Formula & Case & Functional & Remark & Result \\
\hline
Ge–Ge bond cleavage by water in the Ge cluster model Ge(GeH3)(OH)F-GeH3 in the aqueous phase & in neat water with 3 additional explicit waters, associative route & ωB97M-V/SMD//B3LYP-D4 & this method missed its lab check & Gibbs energy of the reactant complex relative to the separated reactants (25 °C) 15.4 kJ/mol; Gibbs energy of the first intermediate relative to the separated reactants (adduct, 25 °C) 71.9 kJ/mol; Gibbs energy of the second transition state relative to the separated reactants (Ge-Ge breaks, 25 °C) 138.0 kJ/mol; Gibbs energy of the second intermediate relative to the separated reactants (with the bond broken and a new group on the center, 25 °C) 134.2 kJ/mol; Gibbs energy of the product complex relative to the separated reactants (25 °C) 8.0 kJ/mol \\
Si–O scission by 2 HF(aq) in the Si(OSiH3)(OH)2-OH cluster representing SiO2 & associative mechanism, 3 additional explicit waters, preformed etchant complex at 1 mol/L & ωB97M-V/C-PCM//B3LYP-D4 & this method missed its lab check & Gibbs energy of the reactant complex relative to the separated reactants (25 °C) 29.5 kJ/mol; Gibbs energy of the first transition state relative to the separated reactants (Si-F forms and H transfer, 25 °C) 66.4 kJ/mol; Gibbs energy of the first intermediate relative to the separated reactants (adduct, 25 °C) 45.8 kJ/mol; Gibbs energy of the second transition state relative to the separated reactants (3 H transfers, 25 °C) 53.0 kJ/mol; Gibbs energy of the second intermediate relative to the separated reactants (adduct, 25 °C) 20.5 kJ/mol; Gibbs energy of the third intermediate relative to the separated reactants (adduct, 25 °C) 24.6 kJ/mol \\
aqueous oxidation of the Si-Si bond of Si(OH)3-SiH2BH3⁻ (a cluster model of boron-doped silicon) by peracetic acid & 3 extra explicit H2O, [etchant] = 1 M, multistep oxidation pathway & ωB97M-V/SMD//B3LYP-D4 & this method missed its lab check & Gibbs energy of the reactant complex relative to the separated reactants (25 °C) 14.2 kJ/mol; Gibbs energy of the first transition state relative to the separated reactants (Si-O forms, 25 °C) 89.6 kJ/mol; Gibbs energy of the first intermediate relative to the separated reactants (adduct, 25 °C) 85.5 kJ/mol; Gibbs energy of the second intermediate relative to the separated reactants (adduct, 25 °C) 58.8 kJ/mol; Gibbs energy of the third transition state relative to the separated reactants (Si-O forms, Si-Si breaks, O-O breaks and 2 H transfers, 25 °C) 81.6 kJ/mol; Gibbs energy of the product complex relative to the separated reactants (25 °C) -543.1 kJ/mol \\
Ti–O bond scission in Ti(OH)3-OTi(OH)3, a molecular model of TiO2, via acidic hydrolysis with H3O⁺ in water & microsolvated by 2 additional H2O, c(etchant) = 1 mol/L, bond hydrolysis & ωB97M-V/SMD//B3LYP-D4 & this method missed its lab check; includes the metal's uptake of water; the metal may hold too few waters; forms with a further bridge, which can be much lower, were left out & Gibbs energy of the reactant complex relative to the separated reactants (25 °C) -26.6 kJ/mol; Gibbs energy of the transition state relative to the separated reactants (Ti-O breaks, 25 °C) 5.2 kJ/mol; Gibbs energy of the product complex relative to the separated reactants (25 °C) 2.3 kJ/mol \\
breaking of the Si-N bond of the SiN_x model cluster Si(NH2)3-NHSi(OH)3 by the HF/H3O⁺ pair in water & associative mechanism, 3 additional explicit waters, preformed etchant complex at 1 mol/L & PBE0-D3(BJ)/SMD//B3LYP-D4 & this method missed its lab check & Gibbs energy of the reactant complex relative to the separated reactants (25 °C) -50.4 kJ/mol; Gibbs energy of the second transition state relative to the separated reactants (Si-O forms, 25 °C) -74.7 kJ/mol \\
aqueous-phase H2PO4⁻ attack cleaving the Si–O linkage of a Si(OH)3-OB(OH)2 cluster representing borosilicate glass & 3 extra explicit H2O, [etchant] = 1 M, associative pathway & ωB97M-V/SMD//B3LYP-D4 & this method missed its lab check & Gibbs energy of the reactant complex relative to the separated reactants (25 °C) 2.1 kJ/mol; Gibbs energy of the first transition state relative to the separated reactants (Si-O forms, 25 °C) 24.2 kJ/mol; Gibbs energy of the intermediate relative to the separated reactants (adduct, 25 °C) 21.5 kJ/mol; Gibbs energy of the second transition state relative to the separated reactants (Si-O breaks and H transfer, 25 °C) 52.8 kJ/mol; Gibbs energy of the product complex relative to the separated reactants (25 °C) 3.4 kJ/mol \\
Si-N bond scission by aqueous H3PO4 in SiF3-NHSiH3 (a model cluster for Si3N4) & 6 extra explicit H2O, [etchant] = 1 M, associative pathway & LC-ωPBE-D3(BJ)/SMD//B3LYP-D4 & this method missed its lab check & Gibbs energy of the reactant complex relative to the separated reactants (25 °C) 31.8 kJ/mol; Gibbs energy of the first transition state relative to the separated reactants (Si-O forms, 25 °C) 36.1 kJ/mol; Gibbs energy of the first intermediate relative to the separated reactants (adduct, 25 °C) 11.9 kJ/mol; Gibbs energy of the second transition state relative to the separated reactants (H transfer, 25 °C) 18.3 kJ/mol; Gibbs energy of the second intermediate relative to the separated reactants (adduct, 25 °C) -1.6 kJ/mol; Gibbs energy of the third transition state relative to the separated reactants (Si-O forms, 25 °C) 14.5 kJ/mol \\
the aqueous cleavage of the Si-Si bond of SiH2(SiH3)-SiH3 (a cluster model of silicon) by HF2⁻ & 6 further explicit waters, etchant at 1 mol/L, associative path & PBE0-D3(BJ)/SMD//B3LYP-D4 & this method missed its lab check & Gibbs energy of the reactant complex relative to the separated reactants (25 °C) 34.3 kJ/mol; Gibbs energy of the first transition state relative to the separated reactants (Si-F forms, 25 °C) 78.4 kJ/mol; Gibbs energy of the first intermediate relative to the separated reactants (adduct, 25 °C) 67.4 kJ/mol; Gibbs energy of the second intermediate relative to the separated reactants (with the bond broken and a new group on the center, 25 °C) 114.1 kJ/mol; Gibbs energy of the third intermediate relative to the separated reactants (with the bond broken and a new group on the center, 25 °C) 107.1 kJ/mol; Gibbs energy of the product complex relative to the separated reactants (25 °C) -27.3 kJ/mol \\
Ti–O bond cleavage by HF in the titanium silicate cluster model Ti(OH)3-OSi(OH)3 in aqueous solution & 3 additional explicit water molecules, 1 M etchant, pathway in which the metal first binds the incoming group & LC-ωPBE-D3(BJ)/SMD//B3LYP-D4 & this method missed its lab check; includes the metal's uptake of water; the metal may hold too few waters; forms with a further bridge, which can be much lower, were left out & Gibbs energy of the reactant complex relative to the separated reactants (25 °C) -2.4 kJ/mol; Gibbs energy of the first transition state relative to the separated reactants (Ti-F forms, 25 °C) -3.9 kJ/mol; Gibbs energy of the first intermediate relative to the separated reactants (with the bond whole and a new group other than water on the metal, 25 °C) -33.2 kJ/mol; Gibbs energy of the second intermediate relative to the separated reactants (with the bond whole and a new group other than water on the metal, 25 °C) -8.0 kJ/mol; Gibbs energy of the third transition state relative to the separated reactants (Ti-O breaks, 25 °C) 1.1 kJ/mol \\
the aqueous cleavage of the Si-O bond of Si(CH3)2-O in the ring Si(CH3)2O(SiH2O) (a cluster model of a low-k organosilicate) by HF with H3O⁺ & 3 further explicit waters, etchant at 1 mol/L, its parts already together, associative path & PBE0-D3(BJ)/SMD//B3LYP-D4 & this method missed its lab check & Gibbs energy of the reactant complex relative to the separated reactants (25 °C) 24.0 kJ/mol; Gibbs energy of the first transition state relative to the separated reactants (Si-F forms and H transfer, 25 °C) 40.0 kJ/mol; Gibbs energy of the first intermediate relative to the separated reactants (adduct, 25 °C) 42.0 kJ/mol; Gibbs energy of the second intermediate relative to the separated reactants (adduct, 25 °C) 30.2 kJ/mol; Gibbs energy of the third transition state relative to the separated reactants (Si-O breaks, 25 °C) 39.9 kJ/mol; Gibbs energy of the product complex relative to the separated reactants (25 °C) -95.2 kJ/mol \\
the aqueous cleavage of the Si-N bond of Si(NHSiH3)(NH2)2-NH2 (a cluster model of silicon nitride) by HO2⁻ (keeping its O-O bond) & 3 further explicit waters, etchant at 1 mol/L, associative path & r2SCAN-D4/SMD//B3LYP-D4 & this method missed its lab check & Gibbs energy of the reactant complex relative to the separated reactants (25 °C) 12.4 kJ/mol; Gibbs energy of the first transition state relative to the separated reactants (Si-O forms, 25 °C) 35.1 kJ/mol; Gibbs energy of the first intermediate relative to the separated reactants (adduct, 25 °C) 28.0 kJ/mol; Gibbs energy of the second transition state relative to the separated reactants (H transfer, 25 °C) 25.0 kJ/mol; Gibbs energy of the second intermediate relative to the separated reactants (adduct, 25 °C) 2.3 kJ/mol; Gibbs energy of the third transition state relative to the separated reactants (Si-N breaks, 25 °C) 6.7 kJ/mol \\
the aqueous cleavage of the Si-C bond of Si(OSiH3)2(OH)-CH3 (a cluster model of a low-k organosilicate) by two HF & 3 further explicit waters, etchant at 1 mol/L, its parts already together, associative path & PBE0-D3(BJ)/SMD//B3LYP-D4 & this method missed its lab check & Gibbs energy of the reactant complex relative to the separated reactants (25 °C) 26.2 kJ/mol; Gibbs energy of the first transition state relative to the separated reactants (Si-F forms and H transfer, 25 °C) 78.5 kJ/mol; Gibbs energy of the intermediate relative to the separated reactants (adduct, 25 °C) 62.6 kJ/mol; Gibbs energy of the second transition state relative to the separated reactants (Si-C breaks and 2 H transfers, 25 °C) 173.8 kJ/mol; Gibbs energy of the product complex relative to the separated reactants (25 °C) -68.3 kJ/mol \\
Ta–N bond cleavage in TaO(OH)2-NHTaO(OH)2 (a cluster model of an oxidized tantalum nitride surface) by OH⁻ in aqueous solution & microsolvated by 3 additional H2O, c(etchant) = 1 mol/L, bond hydrolysis & LC-ωPBE-D3(BJ)/SMD//B3LYP-D4 & this method missed its lab check; includes the metal's uptake of water; the metal may hold too few waters; forms with a further bridge, which can be much lower, were left out & Gibbs energy of the reactant complex relative to the separated reactants (25 °C) -178.4 kJ/mol; Gibbs energy of the transition state relative to the separated reactants (Ta-N breaks, 25 °C) -133.1 kJ/mol; Gibbs energy of the product complex relative to the separated reactants (25 °C) -211.6 kJ/mol \\
aqueous-phase H2F3⁻ attack cleaving the Si–O linkage of a Si(OH)3-OB(OH)2 cluster representing borosilicate glass & 3 extra explicit H2O, [etchant] = 1 M, associative pathway & ωB97M-V/C-PCM//B3LYP-D4 & this method missed its lab check & Gibbs energy of the reactant complex relative to the separated reactants (25 °C) 9.2 kJ/mol; Gibbs energy of the first transition state relative to the separated reactants (Si-F forms, 25 °C) 34.6 kJ/mol; Gibbs energy of the intermediate relative to the separated reactants (adduct, 25 °C) 17.4 kJ/mol; Gibbs energy of the second transition state relative to the separated reactants (Si-O breaks and 2 H transfers, 25 °C) 40.5 kJ/mol; Gibbs energy of the product complex relative to the separated reactants (25 °C) -7.7 kJ/mol \\
the aqueous oxidation of the Si-Ge bond of SiH3-GeH3 (a cluster model of SiGe) by ClO⁻ & 3 further explicit waters, etchant at 1 mol/L, one-step oxidation & DLPNO-CCSD(T)/CBS//B3LYP-D4 plus ωB97M-V/SMD solvation & this method missed its lab check & Gibbs energy of the reactant complex relative to the separated reactants (25 °C) 28.1 kJ/mol; Gibbs energy of the transition state relative to the separated reactants (Si-O forms, Ge-O forms, Si-Ge breaks and O-Cl breaks, 25 °C) 59.7 kJ/mol; Gibbs energy of the product complex relative to the separated reactants (25 °C) -385.5 kJ/mol \\
acid hydrolysis of the Ge-H bond of Ge(SiH3)3-H (a cluster model of SiGe) with H3O⁺ in aqueous solution & direct reaction in 1 M etchant without forming an adduct, 3 extra explicit solvent waters & r2SCAN-D4/SMD//B3LYP-D4 & this method missed its lab check & Gibbs energy of the reactant complex relative to the separated reactants (25 °C) 35.4 kJ/mol; Gibbs energy of the transition state relative to the separated reactants (Ge-O forms, Ge-H breaks and H transfer, 25 °C) 142.3 kJ/mol; Gibbs energy of the product complex relative to the separated reactants (25 °C) 43.4 kJ/mol \\
neutral Si–Ge bond hydrolysis in SiF3–Ge(SiH3)3 (SiGe cluster model) in water & in neat water with 3 additional explicit waters, associative route & PBE0-D3(BJ)/SMD//B3LYP-D4 & this method missed its lab check & Gibbs energy of the reactant complex relative to the separated reactants (25 °C) 23.7 kJ/mol; Gibbs energy of the first transition state relative to the separated reactants (Si-O forms and H transfer, 25 °C) 56.4 kJ/mol; Gibbs energy of the first intermediate relative to the separated reactants (adduct, 25 °C) 6.6 kJ/mol; Gibbs energy of the second transition state relative to the separated reactants (Si-Ge breaks, 25 °C) 53.7 kJ/mol; Gibbs energy of the second intermediate relative to the separated reactants (with the bond broken and a new group on the center, 25 °C) 34.8 kJ/mol; Gibbs energy of the product complex relative to the separated reactants (25 °C) -48.2 kJ/mol \\
aqueous reaction Si(NH2)3-NH2 + HF2⁻ (Si–N scission, SiN_x cluster model) & 1 further explicit water, etchant at 1 mol/L, associative path & ωB97M-V/C-PCM//B3LYP-D4 & this method missed its lab check; with so few waters the separated reactants lie too high, so the etchant seems too reactive & Gibbs energy of the reactant complex relative to the separated reactants (25 °C) 28.1 kJ/mol; Gibbs energy of the first transition state relative to the separated reactants (Si-F forms, 25 °C) 66.7 kJ/mol; Gibbs energy of the intermediate relative to the separated reactants (adduct, 25 °C) 2.7 kJ/mol; Gibbs energy of the second transition state relative to the separated reactants (Si-N breaks, 25 °C) 23.3 kJ/mol; Gibbs energy of the product complex relative to the separated reactants (25 °C) -34.7 kJ/mol \\
HF-mediated Al–N bond scission in the AlN model cluster Al(OH)2(H2O)-NH2 in water & 3 additional explicit water molecules, 1 M etchant, pathway in which the metal first binds the incoming group & DLPNO-CCSD(T)/CBS//B3LYP-D4 plus ωB97M-V/SMD solvation & this method missed its lab check; includes the metal's uptake of water; the metal may hold too few waters & Gibbs energy of the reactant complex relative to the separated reactants (25 °C) 5.3 kJ/mol; Gibbs energy of the first transition state relative to the separated reactants (Al-F forms and H transfer, 25 °C) 29.2 kJ/mol; Gibbs energy of the intermediate relative to the separated reactants (with the bond whole and a new group other than water on the metal, 25 °C) -34.4 kJ/mol; Gibbs energy of the second transition state relative to the separated reactants (Al-N breaks, 25 °C) 0.5 kJ/mol; Gibbs energy of the product complex relative to the separated reactants (25 °C) -46.0 kJ/mol \\
acid hydrolysis of the Si–F bond in Si(OH)3-F by aqueous H3O⁺ & 6 extra explicit H2O, [etchant] = 1 M, associative pathway & r2SCAN-D4/SMD//B3LYP-D4 & this method missed its lab check; probably too high, as the hydronium must stay beside the bond & Gibbs energy of the reactant complex relative to the separated reactants (25 °C) 12.7 kJ/mol; Gibbs energy of the first transition state relative to the separated reactants (Si-O forms, 25 °C) 45.5 kJ/mol; Gibbs energy of the first intermediate relative to the separated reactants (adduct, 25 °C) 31.2 kJ/mol; Gibbs energy of the second intermediate relative to the separated reactants (adduct, 25 °C) 42.1 kJ/mol; Gibbs energy of the third transition state relative to the separated reactants (Si-F breaks and 2 H transfers, 25 °C) 64.7 kJ/mol; Gibbs energy of the product complex relative to the separated reactants (25 °C) 35.7 kJ/mol \\
Si–Ge bond oxidation by peracetic acid in water (Si(OH)3–Ge(GeH3)3 cluster model of SiGe) & 3 extra explicit H2O, [etchant] = 1 M, multistep oxidation pathway & ωB97M-V/C-PCM//B3LYP-D4 & this method missed its lab check & Gibbs energy of the reactant complex relative to the separated reactants (25 °C) 24.9 kJ/mol; Gibbs energy of the first transition state relative to the separated reactants (Si-O forms and H transfer, 25 °C) 93.0 kJ/mol; Gibbs energy of the first intermediate relative to the separated reactants (adduct, 25 °C) 76.4 kJ/mol; Gibbs energy of the second intermediate relative to the separated reactants (adduct, 25 °C) 50.5 kJ/mol; Gibbs energy of the third transition state relative to the separated reactants (Ge-O forms, Si-Ge breaks, O-O breaks and H transfer, 25 °C) 75.7 kJ/mol; Gibbs energy of the product complex relative to the separated reactants (25 °C) -435.7 kJ/mol \\
the aqueous cleavage of the Sn-O bond of Sn(OH)3-OSn(OH)3 (a cluster model of SnO2) by water (helped by NH3) & 3 further explicit waters, etchant at 1 mol/L, hydrolysis & PBE0-D3(BJ)/SMD//B3LYP-D4 & this method missed its lab check; includes the metal's uptake of water; the metal may hold too few waters; forms with a further bridge, which can be much lower, were left out & Gibbs energy of the reactant complex relative to the separated reactants (25 °C) -108.9 kJ/mol; Gibbs energy of the transition state relative to the separated reactants (Sn-O breaks, 25 °C) -64.2 kJ/mol; Gibbs energy of the product complex relative to the separated reactants (25 °C) -71.2 kJ/mol \\
oxidative attack of aqueous H2O2, accompanied by the F⁻ ion, on the Ge–Si bond of the SiGe model cluster GeH(SiH3)2-SiH3 & 3 additional explicit water molecules, 1 M preassociated etchant, stepwise oxidation & ωB97M-V/C-PCM//B3LYP-D4 & this method missed its lab check & Gibbs energy of the reactant complex relative to the separated reactants (25 °C) 36.4 kJ/mol; Gibbs energy of the first transition state relative to the separated reactants (Si-F forms, 25 °C) 50.2 kJ/mol; Gibbs energy of the intermediate relative to the separated reactants (with the bond whole, 25 °C) 35.5 kJ/mol; Gibbs energy of the second transition state relative to the separated reactants (Ge-O forms, Si-O forms, Ge-Si breaks, O-O breaks and H transfer, 25 °C) 95.8 kJ/mol; Gibbs energy of the product complex relative to the separated reactants (25 °C) -382.3 kJ/mol \\
HF-induced Mo–N bond rupture in the oxidized molybdenum nitride surface model MoO2(OH)-NHMoO2OH under aqueous conditions & 3 additional explicit water molecules, 1 M etchant, pathway in which the metal first binds the incoming group & ωB97M-V/C-PCM//B3LYP-D4 & this method missed its lab check; includes the metal's uptake of water; the metal may hold too few waters; forms with a further bridge, which can be much lower, were left out & Gibbs energy of the reactant complex relative to the separated reactants (25 °C) -16.0 kJ/mol; Gibbs energy of the first transition state relative to the separated reactants (Mo-F forms and H transfer, 25 °C) -5.8 kJ/mol; Gibbs energy of the intermediate relative to the separated reactants (with the bond whole and a new group other than water on the metal, 25 °C) -50.5 kJ/mol; Gibbs energy of the second transition state relative to the separated reactants (Mo-N breaks, 25 °C) -32.0 kJ/mol; Gibbs energy of the product complex relative to the separated reactants (25 °C) -107.8 kJ/mol \\